First-principles data

Q: What does HSE06 give for a Si vacancy near the interface of SiO2 on 4H-SiC(1-100) (0.2 Å into the 4H-SiC from interface 2, at a site bonded to 3 C + 1 O) (remark: one site in one model; one charge is only metastable; this method missed its lab check)?
A: The trap energy E_T − E_V for the -2/-3 transition, with E_V of 4H-SiC is 3.15 eV, the E_C − E(-2/-3) for 4H-SiC is -0.02 eV, the (-2/-3) charge transition level above the a-SiO2 VBM is 5.65 eV, the E_CBM(a-SiO2) − ε(-2/-3) is 1.82 eV, the trap energy E_T − E_V for the -3/-4 transition, with E_V of 4H-SiC is 3.70 eV and the E_C − E(-3/-4) for 4H-SiC is -0.57 eV.